DFT results

We ran r2SCAN meta-GGA on a Sb substitutional on Ag in Ag1 Se4 Zr2 in I4₁/amd (1 in 4) and found that its D(E) averaged from about 0.4 eV below to about 0.4 eV above EF is 0.558 states/eV per atom.

We ran r2SCAN meta-GGA on a neutral vacancy on the Ti sublattice (site 1 of 2) in Ca1 N4 Sr1 Ti2 in P4mm (32-atom cell, from the pure elements) and found that its E_form is 11.28 eV.

We ran r2SCAN meta-GGA on a K substitutional on Ba in Ag1 As1 Ba1 Te3 in P2₁/m (1 in 4) and found that its calculated max. energy gap near EF is 0.362 eV and its calculated HOMO-LUMO energy gap ΔEHL is 0.000 eV.

We ran r2SCAN meta-GGA on an As substitutional on P (6-fold site) in K1 P3 Zn4 in R-3m (1 in 12) and found that its energy of substitution is 0.03 eV.

When InGaAl4Sb4As2 in Cm is calculated with HSE06 hybrid DFT, the average distance from Sb to its 4 nearest neighbors is 2.672 Å and the average distance from As to its 4 nearest neighbors is 2.549 Å.

When the (11-20) In2 P2 Sr1 surface in R-3m (6.1 Å film) is calculated with HSEsol, the IP is 3.86 eV.

When the (110) Co4 Ga3 Zn1 surface in P4/mmm (10.0 Å film) is calculated with r2SCAN meta-GGA, the E_vac − EF is 4.88 eV.

When the neutral Zr self-interstitial in S8 Sn1 Zr4 in R-3m (26-atom cell) is calculated with r2SCAN meta-GGA, the D(E) averaged from about 0.4 eV below to about 0.4 eV above EF is 0.459 states/eV per atom.